Simulation summary

Task: estimate the DFT (PBEsol) result for TiMoHf$_{2}$O$_{8}$ (P$\bar{4}$m2, No. 115).
Answer: net magnetization 0.16 μB/atom

Q: What does GFN1-xTB (tight binding) give for Sn3Ge13 (P3m1)?
A: The volume per atom is 25.7 Å^3/atom.

Q: What does DFT (PBEsol) give for Al$_{3}$PSb$_{2}$ (P3m1, No. 156)?
A: The E$_{form}$ is -0.20 eV atom⁻¹.

Task: estimate the DFT-LDA result for MgSiN2 (R3m) (+3% biaxial strain in the (0001) plane).
Answer: volume per atom 11.2 Å^3/atom

Q: What does DFT (PBEsol) give for CoCuAg (P3m1, No. 156) (remark: not the ground state)?
A: The density is 9.828 g/cc, the avg. NN distance r$_{NN}$ is 2.532 angstrom, the a is 2.639 angstrom, the unit-cell parameter c is 6.452 angstrom and the average nearest-neighbor distance at the 12-coordinate Co site is 2.618 angstrom.

Task: estimate the SevenNet-0 (machine-learned potential) result for MoIrO$_{5}$ (Amm2, No. 38) ((001)-plane biaxial strain: +0.8%).
Answer: volume per atom 13.9 Å^3/atom

Q: What does r²SCAN+rVV10 give for a two-dimensional (2D) nanosheet of ordered WS$_{1.5}$Se$_{0.5}$ (remark: doubtful)?
A: The conduction band minimum below the vacuum level is 3.56 eV.

Task: estimate the MACE-MPA-0 (machine-learned potential) result for Ni$_{7}$Co$_{2}$Mn$_{3}$ (P2/m, No. 10).
Answer: K$_{0}$ 186 GPa

Q: What does MACE-MPA-0 (machine-learned potential) give for a two-dimensional (2D) nanosheet of MoTe$_{2}$ (+1.2% uniaxial strain along the shortest lattice vector)?
A: The frequency of the lowest Γ-point optical mode (negative values denote imaginary frequencies) is 109.6 cm-1.

Task: estimate the DFT (PBEsol) result for LaLuO3 (C2/m) (-1% uniaxial strain along [100]).
Answer: orientationally averaged effective hole mass (harmonic average) 2.215 mₑ, elastic strain energy 0.567 meV per atom and applied uniaxial stress (σ > 0 for tension) -1.157 GPa

Task: estimate the DFT (PBE) result for ordered Sc$_{0.75}$In$_{0.25}$N (C2/m, No. 12) (at 3 gigapascals) (remark: without LO-TO splitting).
Answer: maximum zone-center phonon frequency (no LO-TO splitting) 607 cm-1

Q: What does DFT (PBE) give for AlNiPtCo (Pmmm, No. 47)?
A: The net magnetization is 0.43 μB/atom.

Q: What does SCAN give for Sc2Os2O7 (Fd-3m)?
A: The net magnetization is 0.36 μB/atom.

Q: What does SCAN give for CsTlI₂ (P-3m1, No. 164) (remark: without LO-TO splitting)?
A: The maximum zone-center phonon frequency (no LO-TO splitting) is 69 cm-1.

Q: What does DFT-LDA give for ordered Mg$_{0.5}$Zn$_{0.5}$S$_{0.5}$Se$_{0.5}$ (P3m1, No. 156)?
A: The volume per atom is 21.7 Å^3/atom.

Q: What does DFT (PBE) give for Al$_{2}$LuLaO$_{6}$ (I$\bar{4}$2m, No. 121) (remark: doubtful: it includes the strain energy of another functional's geometry)?
A: The E$_{form}$ is -3.20 eV atom⁻¹.